DFT results

thallium tetrafluoroaluminate [No. 123]
functional: r²SCAN
mass density: 6.08 g/cm3
energy above the convex hull of competing phases: 7 meV per atom
E_coh: 4.79 eV/atom
expt.: density 6.09 g/cm³ (tetragonal)

CuF₄ [No. 64]
functional: r²SCAN
heat of formation: -1.15 eV/atom